Simulation summary

Task: estimate the DFT-r2SCAN result for Ga1 Ge1 Pt6 Sr2 [C2/m, #12].
Answer: number of electrons in occupied 4s states per Ge atom 1.4, normalized first moment of the occupied Ge 4s projected density of states about EF -9.65 eV, number of electrons in occupied 4p states per Ge atom 2.9 and normalized first moment of the occupied Ge 4p projected density of states about EF -4.04 eV

Q: What does DFT-r2SCAN give for BiGaCrO6 [P42nm]?
A: The number of electrons in occupied 4p states per Ga atom is 0.7, the Ga 4p-band center vs. VBM (occupied states) is -4.37 eV, the number of electrons in occupied 3d states per Cr atom is 3.9, the Cr 3d-band center vs. VBM (occupied states) is -2.95 eV, the number of electrons in occupied 2p states per O atom is 4.9 and the O 2p-band center vs. VBM (occupied states) is -3.06 eV.

Task: estimate the DFT-r2SCAN result for Mn8N [I4/mmm].
Answer: number of electrons in occupied 3d states per Mn atom 5.6, normalized first moment of the occupied Mn 3d projected density of states about EF -3.47 eV, number of electrons in occupied 2p states per N atom 4.4 and normalized first moment of the occupied N 2p projected density of states about EF -6.03 eV

Task: estimate the r2SCAN+rVV10 result for C22H30N2O12 [P-1].
Answer: number of electrons in occupied 2p states per N atom 3.0 and N 2p-band center vs. VBM (occupied states) -6.70 eV